Computed values

(010)-oriented BaCaFeN2 surface (C2/m), 9.9 Å film by PBEsol (remark: not the ground state) => magnetization M 0.39 μ_B/atom
Sc2FeC2 (C2/m) by r²SCAN => magnetization M 0.32 μ_B/atom
TaNi2P2, (11-20)-oriented slab, about 15 Å thick (on the ordered crystal's own axes), with Co for the outermost Ni by PBEsol => magnetization M 0.04 μ_B/atom
(100)-oriented FeCoPt2 surface (I4/mmm), 3.8 Å film by PBEsol+SOC => magnetization M 1.47 μ_B/atom
TiMnFeAl (F-43m) by PBEsol => magnetization M 0.49 μ_B/atom
LiFeHf2O6 (R3) by WC => magnetization M 0.50 μ_B/atom
IrCo2Ga (F-43m), (110) surface, 4.1 Å film by PBEsol => magnetization M 0.96 μ_B/atom
(110)-oriented MgMnAu2 surface (Fm-3m), 4.5 Å film by HSE06 => magnetization M 1.16 μ_B/atom
Co2Ge (Pnma) by HISS => magnetization M 0.97 μ_B/atom
CoPt5 (P4/mmm) by PBEsol => magnetization M 0.47 μ_B/atom
MnFePt2Ni7 (Cm) by PBEsol => magnetization M 0.99 μ_B/atom
(110)-oriented FeIr2Rh surface (Pmm2), 8.7 Å film by r²SCAN (remark: not the ground state) => magnetization M 0.81 μ_B/atom